Computed values

r²SCAN + a Boltzmann size-effect model gives RhSi (rhodium silicide) (Pnma, #62) ((100) top surface, current along [010], single crystal with fully diffuse surfaces) (remark: not checked against measurements; its bulk resistivity comes from a calculation that missed its lab check) a thin-film resistivity at 295 K and 5 nm thickness of 30.4 uOhm cm, a thin-film resistivity at 295 K and 10 nm thickness of 26.8 uOhm cm and a thin-film resistivity at 295 K and 20 nm thickness of 25.2 uOhm cm.